a-SiO2 with an OH site density of 4.1 sites/nm², reaction O-H* + Mo(NtBu)2(NMe2)2 → O-Mo(NtBu)2(NMe2)* + HNMe2 (Mo(NtBu)2(NMe2)2 = bis(tert-butylimido)bis(dimethylamido)molybdenum) at a full inhibitor layer of acetic acid (bound by AcOH + OH* → C2H3O2* + H2O; 3.4 per nm²), 1.45 nm² supercell | r²SCAN+rVV10 (remark: not checked against measurements; one patch of a glass that a learned potential made; the slab has a lower form) | ΔE, separated reactants → adsorbed products -0.43 eV
electron-impact fragmentation of RuF2(CO)2 gas into the anion RuF2(CO)⁻ and the cation CO⁺ | ωB97M-V//ωB97X-D3(BJ) (remark: not checked against measurements; a ground state's spin is unsure) | thermochemical threshold Eth(0 K) 12.61 eV
pristine W(100), one impact of a neutral 15 eV He atom, perpendicular impact on a slab at 0 K, lateral offsets of 1.18 and 1.79 Å from two uppermost W atoms, depth positive below the highest host atom and negative above | r²SCAN molecular dynamics (remark: one trajectory, not a mean) | slab kinetic energy at 0.5 fs 0.00 eV | slab kinetic energy at 2.9 fs 0.00 eV | slab kinetic energy at 5.3 fs 0.00 eV | slab kinetic energy at 7.8 fs 0.00 eV | slab kinetic energy at 10.5 fs 0.02 eV | slab kinetic energy at 11.1 fs 0.04 eV
SiO2/Al0.25Ga0.75N structure with polar interfaces, model's only N atom bonded to two Al, one Ga and one H in the Al0.25Ga0.75N in a stack | PBEsol on HSE06 geometries (remark: atoms' shifts narrowly missed their lab check; one small model of the interface) | initial-state N 1s binding-energy shift (relative to the mean line inside the Al0.25Ga0.75N) -0.12 eV
pyridine adsorbed on bare β-Ga2O3(010), associative (non-dissociative) adsorption at 0.73 nm⁻² | r²SCAN+rVV10 (remark: the surface is metastable, as it has a lower form) | adsorbate net charge from Bader analysis 0.17 e | vacuum level shift upon adsorption -1.27 eV
cristobalite-like GeSe2 (I-42d), C on Ge's site, with the pure elements as reservoirs | HSE (remark: not checked against measurements) | E_form (EF at midgap) 3.31 eV | lowest-formation-energy charge state at midgap 0.00 e | E_f(q = 0, EF = E_VBM) 3.31 eV | E_f(q = -2, EF = E_VBM) 7.63 eV
IGZO (InGaZnO4) (P2/m), vacancy-N pair (V_Zn–N_O), Ga and Zn ordered in rows, charge -2, spin 1/2, on the O site with 2 Ga and 2 Zn at a mean 2.03 Å, about Cs symmetry, nucleus: N with 2 Ga at 1.90 Å and 1 Zn at 1.95 Å, part of the defect and with the most spin | PBEsol on HSE06 geometries | isotropic ¹⁴N hfcc 27.0 MHz | ¹⁴N dipolar HFCC A_dip (A∥ = A_iso + 2A_dip) 38.2 MHz | ¹⁴N nuclear quadrupole coupling constant 3.65 MHz | spin density integrated over the atom's Voronoi cell 0.835 electrons
a vacancy of O at the 180° domain wall on (010) in polar orthorhombic (Pca21) HfO2, with the tetragonal pattern kept and the polar layers in register, charge +2, defect at (0.25, 0.75, 0.25) of the non-polar parent's cell, 3-fold O site, one defect per 53 Å² of wall | r²SCAN+rVV10 (remark: not checked against measurements; the wall slides freely from some places; the wall is held partway through a step, so it depends on the defects' spacing; uncorrected for its images' field, which can attract the wall) | Eb to the domain wall (positive if attractive) 0.592 eV
gas-phase ion-pair formation e⁻ + WO2(OMe) → WO2⁻ + OCH3⁺ (rearranged) + e⁻ | CCSD(T)//ωB97X-D3(BJ) (remark: not checked against measurements; spin-contaminated) | thermochemical threshold Eth(0 K) 9.92 eV
pristine Cu(111), reaction [C2H5S]* + Ru(tmm)(CO)3 → [C2H5S]Ru(tmm)(CO)2* + CO (Ru(tmm)(CO)3 = tricarbonyl(trimethylenemethane)ruthenium) at a full inhibitor layer of ethanethiol (bound by EtSH → C2H5S* + ½ H2; 6.1 per nm²), 1.48 nm² supercell | optB88-vdW//r²SCAN+rVV10 (remark: not checked against measurements; from a constrained structure, not a true saddle; other bonds change too; the true top may be higher) | apparent barrier (transition state vs. separated reactants) 1.94 eV | barrier height measured from the adsorbed state 2.35 eV
β-Ga2O3:Hf (C2/m, [Hf] = 9.5×10²⁰ cm⁻³, on 2.5% of Ga sites), charge-neutral periodic doping, site bonded to 6 oxygen atoms, cell fixed to the undoped r2SCAN lattice, no spin-orbit interaction | HSE06 on r²SCAN geometries (remark: not checked against measurements) | rigid-band Fermi level above the CBM of the pristine host at the same electron density 1.044 eV | N(EF) of the undoped host with rigid bands filled to the same electron concentration 1.7e+21 per eV per cm³
amorphous indium gallium oxide with an atomic In:Ga ratio of 3:1, O atom (bonded to 4 In at 2.11 to 2.26 Å), quenched structure 1, no defects | LAK on r²SCAN geometries (remark: such values missed their lab check; a learned potential made the glass) | ¹⁷O quadrupolar coupling constant C_Q -2.71 MHz